Task: estimate the MACE-MPA-0 (machine-learned potential) result for orthorhombic niobium manganese boride (NbMnB₄) [#47] ([010] axis strained uniaxially by +1.5%).
Answer: strain-induced change in total energy 1.546 meV per atom and uniaxial stress (+ tensile, − compressive) 3.870 GPa

Task: estimate the r²SCAN result for W2Mo2S7Se [P3m1].
Answer: hole effective mass (harmonic mean over directions) 0.820 m0

Task: estimate the PET-MAD-S 1.6 (machine-learned potential) result for orthorhombic lead tin sulfide (Pb₂SnS₃) [#71] (remark: without LO-TO splitting).
Answer: maximum zone-center phonon frequency (no LO-TO splitting) 207 cm-1

Q: What does PBE give for W3Al [Immm] (+3.6% uniaxial strain along [001], other dimensions held)?
A: The mean nearest-neighbor separation is 2.725 Å, the shortest bond length from Al to its first coordination sphere is 2.744 Å and the maximum first-shell Al–neighbour separation r_max is 3.209 Å.